Computed values

Calculations on CoOF (space group P41212) (spins up-down-up-down) with DFT-HSE06 (remark: doubtful) yield a calculated band gap of 1.6 eV.
With DFT-HSE06, we obtain for Ag3CuSe2 (space group R32) (-0.5% biaxial strain parallel to (11-20)) a calculated band gap of 0.5 eV.
With r2SCAN+D3(BJ), we obtain for AuCl3 (space group P2_1/c) (+1% biaxial (001) strain at constant perpendicular cell length) a calculated band gap of 1.4 eV.
Calculations on SrOsFeSe6 (space group P-31m) with DFT-HSE06 (remark: not the ground state) yield a calculated band gap of 0.0 eV.
Calculations on Li5AgSe4 (space group C2/m) with DFT-HSE06 (remark: doubtful) yield a calculated band gap of 0.2 eV.
Calculations on Au3VSSe3 (space group R3m) with DFT-HSE06 yield a calculated band gap of 1.3 eV.
Calculations on C10F8N2 (space group P2_1/c) with r2SCAN+D3(BJ) yield a calculated band gap of 3.2 eV.
Calculations on Rh4Zn3As (space group I4/mmm) with DFT-PBEsol yield a calculated band gap of 0.0 eV.